First-principles data

| formula | symmetry | system | theory | remark | strain along the (001) plane normal [%] |
|---|---|---|---|---|---|
| titanium platinum germanide TiPtGe | P4/nmm, no. 129 | biaxial ε$_∥$ = +2.25%, (001) plane | r²SCAN | - | -2.170 |
| Rb2MgMnF6 | P4/mmm | +0.5% biaxial strain in the (001) plane | HSE06 | not the ground state | -0.367 |
| LuScSi | I4/mmm | -3% biaxial strain in the (001) plane | r²SCAN | - | 1.235 |
| Hf3Ga2 | P4/mbm | +3% biaxial strain in the (001) plane | r²SCAN | - | -4.990 |
| Fe$_4$Pd$_3$Ni intermetallic | I4/mmm, no. 139 | biaxial ε$_∥$ = +1.6%, (001) plane | PBEsol | - | -1.595 |
| FeCo$_2$Ga$_4$ intermetallic | I4/mmm, no. 139 | biaxial ε$_∥$ = +2.4%, (001) plane | PBEsol | - | -2.715 |
| chalcopyrite CuBSe$_2$ | - | biaxial ε$_∥$ = -1.5%, (001) plane | HSE06 | - | 1.557 |
| strontium titanium oxide SrTiO$_3$ | I4/m, no. 87 | biaxial ε$_∥$ = +1%, (001) plane | PBEsol | - | -0.498 |
| Sc$_4$CoCu$_3$ intermetallic | P4/mmm, no. 123 | biaxial ε$_∥$ = -1.2%, (001) plane | PBEsol | - | 1.479 |
| D022 VPt3 | I4/mmm | -1.2% biaxial strain in the (001) plane | PBEsol | - | 1.355 |
| lanthanum gold silicide LaAu$_6$Si$_2$ | P4/mmm, no. 123 | biaxial ε$_∥$ = +1.6%, (001) plane | r²SCAN | - | -2.315 |
| strontium iron selenide SrFe$_2$Se$_4$ | I4/m, no. 87 | biaxial ε$_∥$ = +0.8%, (001) plane | PBEsol | - | -0.303 |
| Hf$_2$Ir$_2$Co$_2$InGa | P-4m2, no. 115 | biaxial ε$_∥$ = -1%, (001) plane | r²SCAN | - | 0.854 |
| tetragonal PtS | - | biaxial ε$_∥$ = -1.5%, (001) plane | r²SCAN | - | 1.216 |
| Y2Pd3ZnSi4 | P-4m2 | +2% biaxial strain in the (001) plane | r²SCAN | - | -2.337 |
| ScAg5As | P4/mmm | -1% biaxial strain in the (001) plane | r²SCAN | - | 1.436 |